Computed values

Task: estimate the DFT (PBEsol) result for antisite disorder in Al5W [P6322] (long-range order parameter -0.01, where 1 is ordered and 0 random) (remark: a cell changed shape, which a film might not allow).
Answer: typical W–W nearest-neighbor distance 2.75 Å, typical shortest W–Al distance for each W atom 2.70 Å and typical Al–Al nearest-neighbor distance 2.71 Å